* dimerized Si(100)-(2×1) with one terminal Si-H bond per dimer atom, etch step (*Si)2(*SiH)Si• + BCl3(g) → (*Si)2(*SiH)SiCl + BCl2(g) (the dangling bond taking Cl from BCl3), 1.18 nm² cell: transition-state theory on RPBE//r²SCAN+rVV10 (remark: r2SCAN+rVV10 missed its lab check on barriers; semilocal DFT tends to lower or remove radicals' barriers) log10 of the rate of crossing the barrier in s⁻¹ (from the gas at 1 Torr, per free site, 25 °C) -19.4, log10 of the rate of crossing the barrier in s⁻¹ (from the gas at 1 Torr, per free site, 250 °C) -10.0, log10 of the rate of crossing the barrier in s⁻¹ (from the gas at 1 Torr, per free site, 600 °C) -4.9
* atomic I adsorbed on Si-terminated C54-TiSi2(111) precovered with 3.7 N(CH3)2 per nm², 1.36 nm² cell: rev-vdW-DF2 (remark: this method missed its lab check on clean surfaces) adsorption energy (negative if bound) -2.32 eV, change in adsorption energy from the clean surface (positive if weaker) 0.14 eV
* second intermediate in the aqueous oxidation of the Si-Si bond of SiH2(SiH3)-SiH3 (a cluster model of silicon) by HO2⁻, no further explicit waters, etchant at 1 mol/L, multistep oxidation; at this point: adduct: B3LYP-D4/C-PCM Si-Si distance (bond to the leaving group) 2.347 Å, Si-O distance (new bond) 1.881 Å, angle between the new bond and the bond to the leaving group 96 degrees
* interstitial H near the interface of amorphous Al2O3 on SnO(001), 0.0 Å into the SnO from interface 1, bonded to 1 O at charge +1, bonded to 1 Sn at charge -1: HSE06+D3(BJ) (remark: one site in one model; the H stays a proton, with its electrons on the stack's own atoms; this method missed its lab check) isotropic Sn-119 hyperfine coupling of the atom with the most spin (charge state 0) 587.8 MHz
* reaction AlH(EtCp)* → Al(EtCp)* + H* on Al/Ru-terminated RuAl(110): optB88-vdW//rev-vdW-DF2 (remark: this method puts whole depositions too far uphill; an adsorbate's ring lies on the surface, and has nearly left its metal) reaction energy (each species adsorbed separately) -0.13 eV
* polar orthorhombic (Pca21) Hf0.75Zr0.25O2 with Ge on 3.12% of the cation sites, stress-free, one quasi-random Hf23Zr8GeO64 cell, uniform polarization reversal with oxygen crossing the cation planes, through Pbcm: r²SCAN+rVV10 (remark: this method missed its lab check; real films switch at far lower fields) intrinsic coercive field from the path's steepest slope (forward) 16.0 MV/cm, intrinsic coercive field from the path's steepest slope (backward) 16.4 MV/cm
* product adduct in the gas-phase ligand-exchange reaction of YCl3 with AlI3 to give YCl2I and AlClI2, singlet: PW6B95-D3(BJ)//ωB97X-D3(BJ) (remark: not checked against measurements) enthalpy at 298 K relative to the separated reactants -172.5 kJ/mol
* reconstructed β-Si3N4(0001) without any termination, one impact of a neutral 35 eV Ar atom, incident along the normal, on a line that passes 1.78 Å from N 0.8 Å below the top and 0.46 Å from Si 1.9 Å below the top, slab at 0 K, at the moment of the greatest force on the projectile: r²SCAN (remark: not checked against measurements; one trajectory, not a mean) potential energy (relative to the slab at rest and the projectile far away) 19.07 eV